A substitutional Gd impurity at the Si site in silicon carbodiimide nitride (space group Aea2, no. 41) was studied in HSE (remark: not checked against measurements), where its lowest stable net charge equals -1 e.

An O atom (bonded to 2 Ga and 1 Zn; 3.73 Å from the defect) at interstitial H (charge -1; as a hydroxyl; nearest metals Ga at 2.2 Å, Zn at 2.4 Å, In at 2.7 Å, Ga at 2.8 Å and Zn at 2.9 Å) in InGaZnO4 (amorphous, low density, 5.53 g/cm³) was studied in LAK on r²SCAN geometries (remark: such values missed their lab check; a learned potential made the glass; metals trap two of the electrons, and in HSE06 such forms are almost never as stable as charge +1; includes a lasting rearrangement of the glass), where its C_Q(¹⁷O) equals 4.62 MHz.

Within RPBE-D3//r²SCAN+rVV10, AlMe3 adsorbed on fluorinated rutile GeO2(110), with 5.6 terminal F and 5.6 bridging F per nm² (coverage 0.93 per nm², reacted: split into AlCH3 (on F and O) and C2H6 (unbound), 2 Al-C bonds opened and 1 C-C bond formed) (remark: not checked against measurements; electrons probably enter the slab's conduction band, so it's sensitive to the cell and method; depends on the slab's thickness; counts from the monomer, though the vapour can be largely dimers) is found to have a reaction energy for chemisorption from the gas, with reaction at the surface (negative = exothermic) of -2.72 eV.

A substitutional Rh impurity at the Hf site in baddeleyite-type hafnium oxide (total magnetization (μB): 0 for q = -1, 1 for q = -2) was studied in DD-r²SCAN (remark: such values missed their lab check), where its E_rel (q = -1, from the q = -2 geometry) equals 1.46 eV, its mean number of phonons emitted (Huang–Rhys factor) on relaxing in charge state -1 from the charge -2 geometry equals 32, its effective phonon energy ħΩ in charge state -1, along the -1/-2 configuration coordinate equals 42 meV, its E_rel (q = -2, from the q = -1 geometry) equals 1.35 eV, its mean number of phonons emitted (Huang–Rhys factor) on relaxing in charge state -2 from the charge -1 geometry equals 34 and its effective phonon energy ħΩ in charge state -2, along the -1/-2 configuration coordinate equals 35 meV.

the fragmentation of adsorbed SiH4 into adsorbed SiH3 and one hydrogen adatom on the Si-terminated (111) face of C54 TiSi2 precovered with bromine at an areal density of 8.8 atoms/nm² (slab area 1.36 × 10⁻¹⁴ cm² per cell) was studied in rev-vdW-DF2 (remark: this method missed its lab check on clean surfaces' barriers; the layer has a lower arrangement that the search missed; the barrier may be too high, as the path starts above the reactants' lowest state; the surface itself rearranges; counts from the reactant's rearranged layer; the top may be too high, as its layer is in a higher form than the reactant's; the search may have missed a lower arrangement of the layer; may include a further rebuilding of the surface; the layer is metastable; the clean surface's value is doubtful), where its change in transition-state energy from the clean surface, with both energies relative to the gas equals 1.34 eV.

Within HSE06-D3(BJ)//r²SCAN+rVV10, the reaction InCl(g) → InCl* (adsorption of a growth species) on H/GaP(001)-(2×2) (one H on each dimer, 1.18 nm² cell) (remark: not checked against measurements) is found to have an adsorption energy (negative if bound) of -1.03 eV.

A C atom (in CH3O3S; bonded to 3 H and S) of the adsorbed product of the step OH* + MeSO3H → O3SMe* + H2O on a-SiO2 with OH coverage of 4.1 nm⁻² (adsorbate coverage of 0.69 per nm²) was studied in r²SCAN ΔSCF on r²SCAN+rVV10 geometries (remark: not checked against measurements; one small patch, and a learned potential made the glass; the surface is metastable, as it has a lower form; the product may have lower forms), where its C 1s core-level shift (CLS) referenced to C with 3 H and one S as bonded neighbors in the free methanesulfonic acid molecule equals -0.04 eV, its initial-state part of the C 1s shift (relative to C bonded to 3 H and S in gaseous MeSO3H) equals 0.63 eV and its final-state (screening) part of the C 1s shift (relative to C bonded to 3 H and S in gaseous MeSO3H) equals -0.67 eV.

the Mo adatom on F-precovered Mo(321) (5.4 F/nm²) (slab area 1.11 × 10⁻¹⁴ cm² per cell) was studied in optB88-vdW//rev-vdW-DF2 (remark: the same calculation in rev-vdW-DF2 missed its lab check on clean surfaces), where its E_form relative to bulk Mo equals 0.95 eV and its change in E_ads with respect to the pristine surface (positive = less strongly bound) equals 0.46 eV.

Within transition-state theory on r²SCAN+rVV10, the reaction C4H4N* + H2O → pyrrole + OH* at a full inhibitor layer of pyrrole (bound by pyrrole → C4H4N* + ½ H2; 4.0 per nm²) on pristine Cu(111) (cell footprint 1.48 nm², gas pressure set to 10 Pa) (remark: this method missed its lab check on layers' densities and losses; includes a rearrangement of the surface; other bonds change too; the loss may only thin the layer) is found to have a log10 of the net turnover frequency in s⁻¹ at 150 °C, neglecting competing reactions of -1.5, a log10 of the net turnover frequency in s⁻¹ at 250 °C, neglecting competing reactions of -0.1, a log10 of the net turnover frequency in s⁻¹ at 350 °C, neglecting competing reactions of 0.8 and a log10 of the net turnover frequency in s⁻¹ at 450 °C, neglecting competing reactions of 1.5.

the gas-phase ligand exchange MoH2Cp2 + BCl3 → MoHCp2Cl + BHCl2 was studied in ωB97X-D3(BJ), where its activation entropy at 298 K and 1 bar relative to the separated reactants on the singlet surface equals -174.9 J/(mol K) and its zero-point energy correction to the activation enthalpy from separated reactants (singlet pathway) equals 8.4 kJ mol⁻¹.

CH3NH/Ru(10-11) was studied in r²SCAN+rVV10//rev-vdW-DF2 (remark: the same calculation in rev-vdW-DF2 missed its lab check), where its formation energy referenced to gas-phase CH4, NH3 and H2 equals -0.16 eV.

The reaction MoCl5 → MoCl5* (in which the surface's Si-N bond parts) on NH2/NH-terminated amorphous Si3N4 (4.3 NH2/nm², 4.3 NH/nm²) (1.16 nm² of surface per supercell) was studied in r²SCAN+rVV10 (remark: one patch of a glass that a learned potential made; the slab has a lower form), where its Bader atomic charge of the Si atom taking part in the reaction, at the transition state equals 3.08 e, its Bader atomic charge of the N atom taking part in the reaction, at the transition state equals -1.67 e, its Bader atomic charge of the Mo atom taking part in the reaction, at the transition state equals 2.13 e and its Bader atomic charge of the Cl atom taking part in the reaction, at the transition state equals -0.68 e.

Within ωB97M-V/SMD//B3LYP-D4 with 12 explicit outer waters, [Co(S2O3)(H2O)5] in aqueous solution (octahedral, quartet, ligand bound by 1 S; ligand, in any protonation state: thiosulfate) is found to have a summed IAO partial charge of the outer waters of 0.23 e.

The initial uptake of AsH3 with no inhibitor on bare Si(100), with buckled dimers (p(2×2)) versus amorphous Si2N2O with 1.7 NH2, 3.4 OH and 3.4 NH per nm² (precursor at 10 Pa) was studied in transition-state theory on optB88-vdW//r²SCAN+rVV10 (no better than guessing on published processes) (remark: r2SCAN+rVV10 missed its lab check on sticking probabilities; first steps on ideal surfaces, not a film's selectivity; one patch of a glass that a learned potential made; the limits are for a further step that takes 1 s or no time; the slab has a lower form; this approach missed its lab check on selectivity), where its log10(uptake rate on bare Si / uptake rate on Si2N2O) at 500 °C (lower bound) equals 10.7, its log10(uptake rate on bare Si / uptake rate on Si2N2O) at 600 °C (lower bound) equals 8.0, its upper limit on the base-10 logarithm of the ratio of precursor uptake rates on bare silicon versus Si2N2O at 500 °C equals 15.1 and its upper limit on the base-10 logarithm of the ratio of precursor uptake rates on bare silicon versus Si2N2O at 600 °C equals 13.6.

the gas-phase dissociative ionization e⁻ + Hdmae → dmae⁺ (rearranged) + H + 2 e⁻ (parent molecule: 2-dimethylaminoethanol, dmae: 2-dimethylaminoethoxyl radical) was studied in B2GP-PLYP-D3(BJ)//ωB97X-D3(BJ) (remark: this method's mean absolute error is over its lab check's limit), where its thermodynamic energy threshold E_thr at 0 K equals 9.15 eV.

Within scalar-relativistic Hartree-Fock, an isolated pair of neutral Fe and Y atoms (lowest electronic state found, relative to the separate atoms) (remark: not checked against measurements) is found to have an energy relative to the separated atoms at R = 0.6 Å of 931.6 eV, an energy relative to the separated atoms at R = 0.7 Å of 537.6 eV, an energy relative to the separated atoms at R = 0.8 Å of 301.4 eV, an energy relative to the separated atoms at R = 0.9 Å of 175.1 eV, an energy relative to the separated atoms at R = 1 Å of 105.9 eV and an energy relative to the separated atoms at R = 1.1 Å of 66.39 eV.